First-principles data

amorphous In-Ga-Zn oxide (In:Ga:Zn = 1:1:2), Zn atom (bonded to 4 O; 3.56 Å from the defect) at an O vacancy holding one H (charge +1; as H on metal; the missing O was bonded to 1 In, 1 Ga and 2 Zn; nearest metals Zn at 2.0 Å, Zn at 2.0 Å, In at 2.2 Å, Ga at 2.5 Å and Zn at 3.4 Å) by HSE06 on r2SCAN geometries (remark: such values missed their lab check; a learned potential made the glass) → quadrupole coupling C_Q of ⁶⁷Zn 13.9 MHz
the aqueous equilibrium [Pb(NH3)2(H2O)2]²⁺ ⇌ [Pb(NH3)2(OH)(H2O)]⁺ + H⁺ by ωB97M-V/C-PCM//B3LYP-D4 with no outer waters and a literature proton hydration energy (remark: the same calculation in ωB97M-V/SMD missed its lab check) → pKa at 25 °C 3.3